Calculated properties

* GaNbSi (Fdd2), (110) surface plane: RPBE hydrogen adsorption energy calculated with the RPBE functional -0.20 eV
* Cu<sub>14</sub>Ni<sub>15</sub>TiH<sub>16</sub> (P4), (001) surface plane: RPBE hydrogen adsorption energy calculated with the RPBE functional 0.06 eV
* Ni3SiBi2 (P63/mmc), (0001) surface, slab: large: RPBE hydrogen adsorption energy calculated with the RPBE functional 0.44 eV
* Ga<sub>2</sub>Pt<sub>5</sub> (Ibam): RPBE hydrogen adsorption energy calculated with the RPBE functional -0.36 eV, OH adsorption energy (RPBE) 0.39 eV, RPBE adsorption energy difference ΔE_H − ΔE_OH -0.76 eV
* NiSiTe (P2<sub>1</sub>3), (100) surface plane: RPBE hydrogen adsorption energy calculated with the RPBE functional -0.07 eV
* ZrFe4P2 (P42/mnm), (110) surface: RPBE hydrogen adsorption energy calculated with the RPBE functional -0.82 eV, CH<sub>3</sub> adsorption energy (RPBE) -0.02 eV, RPBE adsorption energy difference ΔE_H − ΔE_CH<sub>3</sub> -0.80 eV
* Pt<sub>4</sub>Mn (Cmmm), (151) surface plane: RPBE hydrogen adsorption energy calculated with the RPBE functional -0.44 eV
* Au<sub>7</sub>Ni (Fm-3m), (111) surface plane: RPBE hydrogen adsorption energy calculated with the RPBE functional -0.07 eV
* MnN (P4/mmm), (110) surface plane: RPBE hydrogen adsorption energy calculated with the RPBE functional -0.65 eV, OH adsorption energy (RPBE) 0.19 eV, RPBE adsorption energy difference ΔE_H − ΔE_OH -0.85 eV
* ZrY<sub>6</sub>Te<sub>8</sub> (P-1), (210) surface plane: RPBE hydrogen adsorption energy calculated with the RPBE functional -0.12 eV
* AlGa<sub>2</sub>Y (P-3m1), (0001) surface plane, slab: large: RPBE hydrogen adsorption energy calculated with the RPBE functional 0.09 eV, CO adsorption energy (RPBE) -0.62 eV, RPBE adsorption energy difference ΔE_H − ΔE_CO 0.70 eV
* spinel Ti<sub>2</sub>LiO<sub>4</sub>, (100) surface plane, slab: large: RPBE hydrogen adsorption energy calculated with the RPBE functional 0.07 eV
* Ga<sub>5</sub>CuTi<sub>2</sub> (P4/mmm), (201) surface plane: RPBE hydrogen adsorption energy calculated with the RPBE functional -0.26 eV
* CaMgNi4 (F-43m), (111) surface: RPBE hydrogen adsorption energy calculated with the RPBE functional -0.69 eV, nitrogen adsorption energy calculated with the RPBE functional -0.96 eV, ΔE_H* − ΔE_N* (RPBE) 0.27 eV
* Ni3SbAs (Amm2), (211) surface: RPBE hydrogen adsorption energy calculated with the RPBE functional 0.16 eV, oxygen adsorption energy calculated with the RPBE functional 1.06 eV, ΔE_H* − ΔE_O* (RPBE) -0.91 eV
* MoNb<sub>4</sub>Te<sub>4</sub> (I4/m), (110) surface plane, slab: large: RPBE hydrogen adsorption energy calculated with the RPBE functional 0.47 eV, OH adsorption energy (RPBE) -0.36 eV, RPBE adsorption energy difference ΔE_H − ΔE_OH 0.84 eV